Computed values

formula	space group	theory	magnetic moment per atom [μB/atom]
cubic Y2CoTiO6	#225	r2SCAN	0.09
cubic K2NaCrF6	#225	r2SCAN	0.30